Simulation summary

| Crystal | Space group | Case | Functional | Remark | Result |
|---|---|---|---|---|---|
| Zr3MgC2 | P6_3/mmc | - | MS1 | - | electronic DOS in a window of about ±0.4 eV centered on the Fermi energy 0.513 states/eV per atom |
| Ba2CuO3 | Immm | Hf substituting for Ba, 1 in 10 | TM | - | electronic DOS in a window of about ±0.4 eV centered on the Fermi energy 0.196 states/eV per atom |
| EuLaI4 | C2/c | S substituting for I (site 2 of 2), 1 in 16 | DFT (PBEsol) | doubtful | electronic DOS in a window of about ±0.4 eV centered on the Fermi energy 0.426 states/eV per atom; spin polarization near the Fermi level 63.24 % |
| cubic Laves phase Ir2Pu | - | Y_Pu center, 1 in every 8 substituted | rVV10 | - | electronic DOS in a window of about ±0.4 eV centered on the Fermi energy 2.073 states/eV per atom; spin polarization near the Fermi level 70.71 %; cell spin magnetic moment 33.78 μB; highest spin moment of any atom 4.895 μB |
| Nb2CuSe6 | - | Sb_Se center (site 2 of 3) in a sheet, 1 in every 18 substituted | mBEEF | - | electronic DOS in a window of about ±0.4 eV centered on the Fermi energy 0.370 states/eV per atom |
| MnPd14Ga | P4/mmm | Cd substituting for Pd (site 2 of 5), 1 in 28 | DFT (PBEsol) | - | electronic DOS in a window of about ±0.4 eV centered on the Fermi energy 1.090 states/eV per atom; spin polarization near the Fermi level 0.41 %; highest spin moment of any atom 3.926 μB |
| Al2NiSr | Cmcm | - | hybrid DFT (HSE06) | - | electronic DOS in a window of about ±0.4 eV centered on the Fermi energy 0.384 states/eV per atom |
| Ni3IrSi4 | R3 | neutral V_Ir center, supercell size: 32 atoms | AM05 | - | electronic DOS in a window of about ±0.4 eV centered on the Fermi energy 0.363 states/eV per atom |
| Nb2CN | P-6m2 | neutral N_C center, supercell size: 32 atoms | hybrid DFT (HSE06) | - | electronic DOS in a window of about ±0.4 eV centered on the Fermi energy 0.306 states/eV per atom |
| C15 Co2Zr | Fd-3m | Hf_Zr center, 1 in every 8 substituted | DFT (PBEsol) | - | electronic DOS in a window of about ±0.4 eV centered on the Fermi energy 1.248 states/eV per atom |
| Y3CuAl3Si2 | P31m | Sn substituting for Al, 1 in 9 | DFT (r2SCAN) | - | electronic DOS in a window of about ±0.4 eV centered on the Fermi energy 0.363 states/eV per atom |
| D022 NbPd3 | I4/mmm | Pb substituting for Nb, 1 in 9 | r²SCAN+SOC | - | electronic DOS in a window of about ±0.4 eV centered on the Fermi energy 0.465 states/eV per atom |
| SnYMg14 | Amm2 | Cd_Mg center (site 4 of 7), 1 in every 42 substituted | DFT (r2SCAN) | - | electronic DOS in a window of about ±0.4 eV centered on the Fermi energy 0.435 states/eV per atom |
| Cu4W | Pm | neutral Cu_W center (14-fold site), supercell size: 30 atoms | DFT (r2SCAN) | - | electronic DOS in a window of about ±0.4 eV centered on the Fermi energy 0.522 states/eV per atom |
| A15 PtMo3 | Pm-3n | Bi_Pt center, 1 in every 8 substituted | DFT (PBEsol) | - | electronic DOS in a window of about ±0.4 eV centered on the Fermi energy 0.925 states/eV per atom |
| Ga6Y6Se2S | C2/m | - | DFT (r2SCAN) | - | electronic DOS in a window of about ±0.4 eV centered on the Fermi energy 0.218 states/eV per atom; Y2Ga2Se–Y2Ga2S mixing energy (R-3m endmembers as reference) 3.177 meV per atom |
| Rh4Y2MgP3 | C222 | Lu_Y center, 1 in every 6 substituted | DFT (PBEsol) | doubtful: it relaxed to a cell whose proportions differ from the given one's by over 8% | electronic DOS in a window of about ±0.4 eV centered on the Fermi energy 0.443 states/eV per atom |
| NbSi3C4 | Pm | Ge substituting for C (site 1 of 8), 1 in 16 | r²SCAN+SOC | - | electronic DOS in a window of about ±0.4 eV centered on the Fermi energy 0.191 states/eV per atom |
| beta-AuTi3 | Pm-3n | - | BEEF-vdW | - | electronic DOS in a window of about ±0.4 eV centered on the Fermi energy 1.192 states/eV per atom |
| AsTe | Fm-3m | - | rMGGAC | - | electronic DOS in a window of about ±0.4 eV centered on the Fermi energy 0.487 states/eV per atom |
| Pt2Al3 | P-3m1 | V substituting for Al (11-fold site), 1 in 27 | hybrid DFT (HSE06) | - | electronic DOS in a window of about ±0.4 eV centered on the Fermi energy 0.176 states/eV per atom; spin polarization near the Fermi level 3.07 %; cell spin magnetic moment 2.226 μB; highest spin moment of any atom 2.025 μB |
| Mn3Co4Si | I4/mmm | Ti substituting for Mn (site 1 of 2), 1 in 12 | DFT (r2SCAN) | doubtful | electronic DOS in a window of about ±0.4 eV centered on the Fermi energy 0.550 states/eV per atom; spin polarization near the Fermi level 64.02 %; cell spin magnetic moment 49 μB; highest spin moment of any atom 3.293 μB |
| C15 TiCo2 | Fd-3m | Ag substituting for Co, 1 in 16 | HSE12s | - | electronic DOS in a window of about ±0.4 eV centered on the Fermi energy 0.741 states/eV per atom |
| D019 Co3W | P6_3/mmc | In_W center, 1 in every 6 substituted | DFT (PBEsol) | - | electronic DOS in a window of about ±0.4 eV centered on the Fermi energy 1.031 states/eV per atom; cell spin magnetic moment 0.001 μB; highest spin moment of any atom 0.000 μB |
| HgRbCsF6 | P3m1 | neutral H_i center, supercell size: 27 atoms | DFT (r2SCAN) | doubtful: the cells may differ in a second way, such as a distortion that only some of them made, so their differences needn't come from the stated change | electronic DOS in a window of about ±0.4 eV centered on the Fermi energy 0.465 states/eV per atom |
| Al6CuPt2 | Immm | - | r²SCAN+D3(BJ) | - | electronic DOS in a window of about ±0.4 eV centered on the Fermi energy 0.375 states/eV per atom |
| CoFeMn14 | P4/mmm | - | DFT (PBEsol) | doubtful: two programs disagree under PBEsol | electronic DOS in a window of about ±0.4 eV centered on the Fermi energy 1.277 states/eV per atom |
| Sr2AgGa | Amm2 | Ba substituting for Sr (next to 4 Ag and 3 Ga), 1 in 12 | BEEF-vdW | - | electronic DOS in a window of about ±0.4 eV centered on the Fermi energy 0.818 states/eV per atom |
| ZnIr2Sc3 | P4/mmm | neutral Ir_Zn center, supercell size: 24 atoms | hybrid DFT (HSE06) | - | electronic DOS in a window of about ±0.4 eV centered on the Fermi energy 0.269 states/eV per atom |
| Ta5CdS12 | P-62m | close pair | r²SCAN-L | - | electronic DOS in a window of about ±0.4 eV centered on the Fermi energy 0.526 states/eV per atom |
| In2HgTe2 | P-1 | - | hybrid DFT (HSE06) | - | electronic DOS in a window of about ±0.4 eV centered on the Fermi energy 0.306 states/eV per atom |
| Fe2RuZr3 | P4/mmm | - | DFT (PBEsol) | - | electronic DOS in a window of about ±0.4 eV centered on the Fermi energy 0.571 states/eV per atom; spin polarization near the Fermi level 15.21 %; highest spin moment of any atom 0.268 μB |